Computed values

m-phase HfO2 (P21/c) containing lanthanum at 3.12% and vanadium at 3.12% of all cations, fully relaxed, single Hf30LaVO64 SQS
functional: DFT (LDA)
remark: not checked against measurements
one third of the trace of the optical dielectric tensor: 5.19

tetragonal (P42/nmc) HfO2 with Ca on 6.25% of the cation sites and Ta on 12.5% of the cation sites, stress-free, one quasi-random Hf26Ta4Ca2O64 cell
functional: DFT (LDA)
remark: not checked against measurements; the tetragonal cell is distorted, and is tetragonal only on average
one third of the trace of the optical dielectric tensor: 5.25

monoclinic (P21/c) HfO2 with Al on 6.25% of the cation sites and W on 3.12% of the cation sites, stress-free, one quasi-random Hf29Al2WO64 cell
functional: hybrid DFT (HSE06)
remark: not checked against measurements
one third of the trace of the optical dielectric tensor: 4.27

polar Pca2₁ phase of Hf0.5Zr0.5O2 with 6.25 cat.% Tm and compensating vacancies on 1.56% of O sites, fully relaxed, single Hf15Zr15Tm2O63 SQS
functional: DFT-PBEsol
remark: not checked against measurements
one third of the trace of the optical dielectric tensor: 5.25

vacancy-compensated Y-doped Pca2₁ HfO2 (Y on 6.25% of cation sites, vacancies on 1.56% of O sites) with the dopants filling adjacent cation planes normal to b in turn, Hf30Y2O63 supercell, zero stress
functional: DFT (r2SCAN)
remark: not checked against measurements
one third of the trace of the optical dielectric tensor: 4.64

tetragonal Hf0.5Zr0.5O2:La,W (P42/nmc, 6.25% La and 3.12% W relative to all cations), fully relaxed, single Zr15Hf14La2WO64 SQS
functional: DFT (r2SCAN)
remark: not checked against measurements
one third of the trace of the optical dielectric tensor: 4.91

monoclinic (P21/c) Hf0.5Zr0.5O2 with Ga on 3.12% of the cation sites, Sc on 3.12% of the cation sites and compensating vacancies on 1.56% of the O sites, stress-free, one quasi-random Hf15Zr15GaScO63 cell
functional: DFT-PBEsol
remark: not checked against measurements
one third of the trace of the optical dielectric tensor: 5.08

Pca2₁ ZrO2 with La on 12.5% and W on 6.25% of the cation sites, fully relaxed, single Zr26La4W2O64 SQS
functional: DFT (LDA)
remark: not checked against measurements
one third of the trace of the optical dielectric tensor: 5.55

polar orthorhombic (Pca21) Hf0.5Zr0.5O2 with Pr on 6.25% of the cation sites and compensating vacancies on 1.56% of the O sites, stress-free, one quasi-random Hf15Zr15Pr2O63 cell
functional: DFT (r2SCAN)
remark: not checked against measurements
one third of the trace of the optical dielectric tensor: 4.83

tetragonal Hf0.5Zr0.5O2:Mg,Ta (P42/nmc, 6.25% Mg and 12.5% Ta relative to all cations), fully relaxed, single Hf13Zr13Ta4Mg2O64 SQS
functional: hybrid DFT (HSE06)
remark: not checked against measurements; the tetragonal cell is distorted, and is tetragonal only on average
one third of the trace of the optical dielectric tensor: 4.57

polar Pca2₁ phase of Hf0.75Zr0.25O2 with 12.5 cat.% Gd and compensating vacancies on 3.12% of O sites, fully relaxed, single Hf21Zr7Gd4O62 SQS
functional: DFT-PBEsol
remark: not checked against measurements
one third of the trace of the optical dielectric tensor: 5.09

Pca2₁ ZrO2 with Al on 3.12% and V on 3.12% of the cation sites, fully relaxed, single Zr30AlVO64 SQS
functional: hybrid DFT (HSE06)
remark: not checked against measurements
one third of the trace of the optical dielectric tensor: 4.69

m-phase Hf0.5Zr0.5O2 (P21/c) containing gallium at 9.38% and phosphorus at 9.38% of all cations, fully relaxed, single Hf13Zr13Ga3P3O64 SQS
functional: hybrid DFT (HSE06)
remark: not checked against measurements
one third of the trace of the optical dielectric tensor: 4.13

tetragonal P42/nmc phase of ZrO2 with Mg on 3.12% of the cation sublattice, 1.56% of O sites vacant for charge compensation and a further 1.56% vacant without compensation, fully relaxed, single Zr31MgO62 SQS
functional: DFT (LDA)
remark: not checked against measurements
one third of the trace of the optical dielectric tensor: 5.85

polar orthorhombic (Pca21) Hf0.5Zr0.5O2 with Y on 6.25% of the cation sites and H on 3.12% of the anion sites, stress-free, one quasi-random Hf15Zr15Y2O62H2 cell
functional: DFT (r2SCAN)
remark: not checked against measurements
one third of the trace of the optical dielectric tensor: 4.83

monoclinic (P21/c) HfO2 where Sc occupies 6.25% of the cation sites and H occupies 3.12% of the anion sites, fully relaxed, single Hf30Sc2O62H2 SQS
functional: DFT (r2SCAN)
remark: not checked against measurements
one third of the trace of the optical dielectric tensor: 4.55

tetragonal (P42/nmc) ZrO2 with Ca on 6.25% of the cation sites and compensating vacancies on 3.12% of the O sites, clamped to the polar phase's (001) plane at +2% biaxial strain, in its own lowest orientation, one quasi-random Zr30Ca2O62 cell
functional: r2SCAN+rVV10
remark: not checked against measurements; the tetragonal cell is distorted, and is tetragonal only on average
one third of the trace of the optical dielectric tensor: 4.93

Pca2₁ Hf0.5Zr0.5O2 with Y on 12.5% and Mo on 6.25% of the cation sites, fully relaxed, single Hf13Zr13Y4Mo2O64 SQS
functional: DFT-PBEsol
remark: not checked against measurements
one third of the trace of the optical dielectric tensor: 5.44

P42/nmc-phase ZrO2 whose cation sites are 3.12% La and whose anion sites are 1.56% H, fully relaxed, single Zr31LaO63H SQS
functional: DFT (LDA)
remark: not checked against measurements
one third of the trace of the optical dielectric tensor: 5.59

tetragonal HfO2:Ba,Ta (P42/nmc, 3.12% Ba and 6.25% Ta relative to all cations), fully relaxed, single Hf29Ta2BaO64 SQS
functional: hybrid DFT (HSE06)
remark: not checked against measurements; the tetragonal cell is distorted, and is tetragonal only on average
one third of the trace of the optical dielectric tensor: 4.49